DFT results

Formula  Symmetry  Functional  Mean atomic volume [A^3/atom]
Al4Sn3InLa2  Amm2  rMS-RPBEl  24.9
ReLiCl6  C2/m  r²SCAN+rVV10  22.8